First-principles data

| formula | space group | case | method | remark | result |
|---|---|---|---|---|---|
| orthorhombic Ag2Se | Cmcm, no. 63 | (100) facet, 6.8-Å-thick slab | HSE06@PBE | - | electron affinity χ 3.89 eV |
| rhombohedral AlCu | R-3m, no. 166 | (11-20) facet, 6.9-Å-thick slab | PBEsol | doubtful | density of electronic states g(E) within roughly 0.2 eV on either side of the Fermi level 0.352 states/eV per atom |
| HfSi | - | thin film exposing the (100) face, around 10 angstroms thick, outermost hafnium swapped out for platinum | HSE03 | doubtful: this k-mesh is coarse for a metal | vacuum work function 4.71 eV |
| monoclinic ordered Mg0.5Zn0.5O | C2/m, no. 12 | (100) facet, 6.4-Å-thick slab | AM05 | - | electron affinity χ 2.68 eV |
| orthorhombic Al4CoCu2Ir | Cmm2, no. 35 | neutral Ir_Cu, pure-element reservoirs, 32-atom supercell | r2SCAN | - | defect formation energy -0.45 eV |
| rhombohedral AlInTe3 | R-3, no. 148 | (0001) facet, 19.5-Å-thick slab | PBEsol | - | electron affinity χ 5.09 eV |
| tetragonal ordered Si0.5Ge0.25Sn0.25 | P-4m2, no. 115 | neutral Ge_Sn, 32-atom simulation cell | B3LYP | - | calculated maximum gap around the Fermi energy 1.118 eV; calculated energy of the lowest unoccupied state relative to the highest occupied state 1.118 eV |
| Sn2Ge3S7Se3 | - | sheet | HSE03 | doubtful: it includes the strain energy of another functional's geometry | mixing enthalpy ΔH_mix with respect to Sn5S7Se3 and Ge5S7Se3 in the same 2D structure 16.41 meV atom⁻¹ |
| tetragonal AlCoRuTa | P4mm, no. 99 | - | MACE-MPA-0 (machine-learned potential) | - | bulk modulus B 223 GPa |
| Cs2NaYF6 | Fm-3m | - | HSE06@PBE | - | calculated maximum gap around the Fermi energy 9.008 eV; calculated energy of the lowest unoccupied state relative to the highest occupied state 9.008 eV |
| trigonal AsB6P2Sb3 | P31m, no. 157 | - | rSCAN | - | harmonic mean of the directional hole effective masses 0.310 m₀; E_mix (ref. B2PSb and B2AsSb, both P3m1) -5.198 meV atom⁻¹ |
| I2Mg | - | 2D slab | revTPSS | - | VBM depth below vacuum 6.60 eV |